At the detailed balance with unit sticking on r2SCAN+rVV10//rev-vdW-DF2 level, HCOOH adsorbed on the Mo (111) facet (remark: the same calculation in rev-vdW-DF2 missed its lab check on binding energies) shows a log10 of the desorption rate constant in s⁻¹ (200 °C) of -3.7, a log10 of the desorption rate constant in s⁻¹ (300 °C) of -0.1 and a log10 of the desorption rate constant in s⁻¹ (400 °C) of 2.4. According to detailed balance with unit sticking on rev-vdW-DF2, vtms adsorbed on Cu(111) (vtms: vinyltrimethylsilane, SiC5H12) (remark: this method missed its lab check on binding energies) has a log10 of the desorption rate constant in s⁻¹ (200 °C) of 11.5, a log10 of the desorption rate constant in s⁻¹ (300 °C) of 12.5 and a log10 of the desorption rate constant in s⁻¹ (400 °C) of 13.1. According to detailed balance with unit sticking on r2SCAN+rVV10//rev-vdW-DF2, SiI3N(CH3)2 adsorbed on Si-terminated Mo3Si(110) (remark: the same calculation in rev-vdW-DF2 missed its lab check on binding energies; an adsorbate has partly split) has a log10 of the desorption rate constant in s⁻¹ (200 °C) of 5.1, a log10 of the desorption rate constant in s⁻¹ (300 °C) of 7.5 and a log10 of the desorption rate constant in s⁻¹ (400 °C) of 9.2. At the detailed balance with unit sticking on r2SCAN+rVV10//rev-vdW-DF2 level, Al(CH₃CH(CH₃)O)I2 adsorbed on Al-terminated Al₃Ti(110) (remark: the same calculation in rev-vdW-DF2 missed its lab check on binding energies) shows a log10 of the desorption rate constant in s⁻¹ (200 °C) of -13.0, a log10 of the desorption rate constant in s⁻¹ (300 °C) of -7.5 and a log10 of the desorption rate constant in s⁻¹ (400 °C) of -3.7. According to detailed balance with unit sticking on rev-vdW-DF2, RhCl₃ adsorbed on the Rh (211) facet (remark: this method missed its lab check on binding energies; some starts fell apart, so it may be short-lived) has a log10 of the desorption rate constant in s⁻¹ (200 °C) of -47.2, a log10 of the desorption rate constant in s⁻¹ (300 °C) of -35.8 and a log10 of the desorption rate constant in s⁻¹ (400 °C) of -27.9. According to detailed balance with unit sticking on rev-vdW-DF2, Ru(acac)3 adsorbed on Ru(0001) (acac: acetylacetonate) (remark: this method missed its lab check on binding energies; an adsorbed state has a lower form, perhaps behind a barrier) has a log10 of the desorption rate constant in s⁻¹ (200 °C) of -11.2, a log10 of the desorption rate constant in s⁻¹ (300 °C) of -5.2 and a log10 of the desorption rate constant in s⁻¹ (400 °C) of -1.1. According to detailed balance with unit sticking on r2SCAN+rVV10//rev-vdW-DF2, CH₃CH(CH₃)OH on the Si-terminated (021) facet of TiSi₂ in the C49 structure (axis convention a < c < b) (remark: the same calculation in rev-vdW-DF2 missed its lab check on binding energies) has a log10 of the desorption rate constant in s⁻¹ (200 °C) of 9.5, a log10 of the desorption rate constant in s⁻¹ (300 °C) of 10.7 and a log10 of the desorption rate constant in s⁻¹ (400 °C) of 11.5. At the detailed balance with unit sticking on optB88-vdW//rev-vdW-DF2 level, [CH3][N]1[SiH]2[N]([CH3])[C]12[CH3] adsorbed on Ir(111) (remark: the same calculation in rev-vdW-DF2 missed its lab check on binding energies; a pose with a barely broken bond is lower; some starts fell apart, so it may be short-lived) shows a log10 of the desorption rate constant in s⁻¹ (200 °C) of -19.8, a log10 of the desorption rate constant in s⁻¹ (300 °C) of -12.6 and a log10 of the desorption rate constant in s⁻¹ (400 °C) of -7.6.